{"formula": "R-3m Pt2Te3(0001) on a Fd-3m Si(111) substrate", "xc": "r²SCAN+rVV10", "d_min (film–substrate) [Å]": 2.73}
{"formula": "Amm2 BaTiO3(010) on a F-43m SiGe(110) substrate", "xc": "r²SCAN+rVV10", "interface separation energy [J/m2]": 1.78, "d_min (film–substrate) [Å]": 1.70, "interfacial dipole [eV]": -1.39}
{"formula": "Pmc21 AlGaN2(010) [wurtzite (10-10)] covered by Fm-3m TiN(100)", "xc": "r²SCAN+rVV10 with HSE06 band edges", "remark": "this method failed a lab check: a barrier's change between two metals on one substrate", "n-type Schottky barrier [eV]": 1.82, "p-type Schottky barrier [eV]": 2.57}
{"formula": "Pd(111)/TeO2(100)", "xc": "r²SCAN+rVV10 with HSE06 band edges", "n-type Schottky barrier [eV]": 2.31}